Simulation summary

formula & space group & theory & result \\
\hline
Cs13Pd5C12 & No. 148 & r²SCAN & formation enthalpy 0.04 eV atom⁻¹ \\
Mn3B(010) slab & No. 63 & r²SCAN & surface energy γ 1.93 J/m2 \\
KAlTe2(211) slab & No. 122 & r2SCAN+rVV10 & surface energy γ 0.43 J/m2 \\
Cs3ErAs2(010) slab & No. 49 & r²SCAN & surface energy γ 0.15 J/m2 \\